DFT results

We ran r²SCAN with HSE06 band edges on Cd2Na14O9 (space group P-3) and found that its p-type Fermi-level pinning energy relative to the valence band maximum is 1.07 eV and its n-type doping limit below the CBM is -0.04 eV.

We ran HSE06 on Ga on Al's site next to a vacancy of N in wurtzite AlN (space group P63mc) (remark: shallow levels aren't counted) and found that its highest thermodynamically stable charge state is 3 e and its minimum stable charge is -2 e.